Calculated properties

At the r2SCAN+rVV10//rev-vdW-DF2 level, the elementary step MoO2Cl2* + H* → MoO2Cl* + HCl* on Mo(111) (remark: the same calculation in rev-vdW-DF2 missed its lab check; probably too high; only an estimate, as no saddle converged; a reactant or product has no intact minimum) shows an activation barrier from the separately adsorbed reactants of 2.88 eV.

At the HSE06 on r2SCAN geometries level, a Zn atom (bonded to 5 O; 2.63 Å from the defect) at interstitial H (charge -1; as H on metal; nearest metals Zn at 1.6 Å, Zn at 1.7 Å, Zn at 2.4 Å, Zn at 2.6 Å and Zn at 3.1 Å) in amorphous indium zinc oxide with an atomic In:Zn ratio of 1:5 (remark: such values missed their lab check; a learned potential made the glass; usually not the lowest form at this charge) shows a quadrupole coupling C_Q of ⁶⁷Zn of 25.8 MHz.

At the r2SCAN+rVV10 level, the reaction Ag* + Cl* + NH3(g) → Ag vacancy + AgCl(NH3)(g) at a top Ag atom (originally bonded to 4 Cl) on (100) facet of AgCl (in-plane supercell area: 1.81 nm2) (remark: not checked against measurements; the whole slab distorted, so it may not be the real surface) shows an overall reaction energy per atom removed of 1.58 eV.

According to a collision-limit estimate on r2SCAN-D4//PBE0-D3(BJ) with Lindemann falloff, the gas-phase reaction CF3CHCHC(CF3)O → CF3CHCHCO + CF3 (remark: not checked against measurements) has a log10 of an upper bound on the rate constant in s⁻¹ (300 °C, in 100 Pa of N2) of -5.6.